Within LAK on r²SCAN geometries, a Ga atom (neighbours O at 1.82, 1.82, 1.88 and 1.88 Å; nearest metal Ga at 3.03 Å; 3.62 Å from the defect) at an O vacancy holding two H (charge +1; as two H on metals; the missing O was bonded to 2 Ga and 1 Zn; nearest metals Ga at 1.8 Å, Ga at 2.2 Å, Zn at 2.3 Å, Ga at 2.9 Å and Ga at 3.2 Å) in amorphous Ga-Zn oxide (Ga:Zn = 5:1) (remark: a learned potential made the glass; the structure isn't a minimum in HSE06; this form is never the stable one in HSE06) is found to have a s-like net spin within the atom's PAW radius of -0.001 electrons, a p-projected spin density integrated over the atomic PAW sphere of 0.000 electrons and a nd↑ − nd↓ in the atom's PAW sphere of 0.001 electrons.
Within optB88-vdW//rev-vdW-DF2, the decomposition of C₂H₅* into C₂H₄* and H* over the Mo/Si-terminated (110) facet of MoSi₂ in its tetragonal phase (remark: not checked against measurements) is found to have a reaction energy relative to isolated adsorbed species, without coadsorbate interactions of 0.00 eV.
Within r²SCAN+rVV10, the reaction O-H* + In(acac)3 → O-In(acac)2* + Hacac (first ligand exchange) on α-cristobalite SiO₂(101) at a hydroxyl coverage of 4.9 nm⁻² (one OH per silanol Si) (1.63 nm² supercell) (remark: not checked against measurements) is found to have an adsorption energy E_ads of the reactant (negative = exothermic) of -1.55 eV, an E(separated products) − E(separated reactants) of -0.49 eV, a ΔE_rxn (separated reactants → separated products, best site found) of -0.86 eV, a ΔE (separated reactants → adsorbed products, before desorption) of -1.51 eV and an energy required to desorb the gaseous product of 1.02 eV.
Vacancy-assisted Li migration in hexagonal niobium diboride [P6/mmm] (Nb-site substitutional–vacancy pair, vacancy also on the Nb site) was studied in PBEsol on r²SCAN geometries (remark: not checked against measurements; activation energies built on it missed their lab check), where its migration energy in the (001) plane equals 6.16 eV, its upper limit on the migration energy for diffusion in all three dimensions equals 8.88 eV and its highest saddle-point energy for solute jumps, relative to the most stable solute–vacancy pair equals 2.02 eV.
Within rev-vdW-DF2, H₂ on Ru(101̄5) with preadsorbed ethylbenzene (2.4 molecules/nm²) (1.69 nm² cell, PhEt: ethylbenzene) (remark: this method missed its lab check on clean surfaces; an adsorbed state may be short-lived; it may split as it lands; the clean surface's cell may differ in width; it binds differently on the clean surface) is found to have an E_ads − E_ads(clean surface), positive if weaker of 0.53 eV.
Within one-shot HSE06 on r²SCAN+rVV10 orbitals and geometries, a free-standing (001) film of 6 cation layers cut from monoclinic (P21/c) HfO2 (2×1 cell, bare, doped with 2 In for Hf and 1 O vacancy per 53 Å² cell, dopants in the outermost cation layer) (remark: not checked against measurements) is found to have an In solution energy with bixbyite In₂O₃ as the In source and monoclinic HfO₂ as the sink of 0.008 eV per In.
Within LAK on r²SCAN geometries, a Ga atom (bonded to 5 O; 2.57 Å from the defect) at an O vacancy (charge +2; the missing O was bonded to 1 In and 2 Ga; nearest metals Ga at 2.1 Å, In at 2.2 Å, Ga at 2.6 Å, Ga at 2.8 Å and In at 3.6 Å) in amorphous In-Ga oxide (In:Ga = 2:1) (remark: such values missed their lab check; a learned potential made the glass; includes a lasting rearrangement of the glass) is found to have a NQCC C_Q for Ga-71 of 26.9 MHz.
Within RPBE//rev-vdW-DF2, the reaction Ni(Me-amd)2* + H* → Ni(Me-amd)* + HMe-amd* on Al-terminated Ni2Al3(10-11) (HMe-amd: N,N'-dimethylacetamidine, Me-amd: N,N'-dimethylacetamidinate) (remark: the saddle is only one stage's, and another may be higher; a lower path, on which other bonds change too, may exist; the barrier may be far too high, as the path may not begin at the reactant's lowest pose; DFT didn't follow the whole path) is found to have an Ea relative to separately adsorbed reactants of 1.74 eV.
Within BEEF-vdW + harmonic transition-state theory on rescaled rev-vdW-DF2 geometries and vibrations, inward diffusion of S at the Si-terminated Mo3Si(110) surface (1.5 S atoms/nm², from its most stable site up to 2.15 Å deep to that 2.15 to 4.3 Å deep) (remark: not checked against measurements; a host atom moved far off its site; metastable, as a structure with a displaced host atom lies lower) is found to have a base-10 logarithm of the rate constant in s⁻¹ at 200 °C of -14.6, a base-10 logarithm of the rate constant in s⁻¹ at 300 °C of -9.9 and a base-10 logarithm of the rate constant in s⁻¹ at 400 °C of -6.6.
hydrogen interstitial in a-InGaZnO₄ (model 5 (168 atoms/cell), Fermi level at EC, reservoir ½H₂) was studied in r²SCAN (remark: a learned potential made the glass; the activation energy is too high, to judge by measurements), where its E_form,min + E_mig (long-range), charge +1 equals 0.01 eV.
An O atom (bonded to 1 In and 3 Zn; 3.80 Å from the defect) at an O vacancy holding two H (charge +2; as one H on metal and a hydroxyl; the missing O was bonded to 3 In and 1 Zn; nearest metals Zn at 1.7 Å, In at 2.0 Å, In at 2.6 Å, In at 3.0 Å and In at 3.6 Å) in amorphous InZnO_x (In/Zn = 1/3) was studied in r²SCAN (remark: such values missed their lab check; a learned potential made the glass), where its C_Q(¹⁷O) equals -2.14 MHz and its ηQ equals 0.75.
an Na atom occupying an Ru site in amorphous Ru₈₀P₂₀ (avg. over sites) was studied in r²SCAN (remark: not checked against measurements; a learned potential made the glass; only 1 site gave a value; sites were chosen for an easy hop of the host's atom), where its ΔE‡ for the hop into a neighboring Ru vacancy equals 0.26 eV.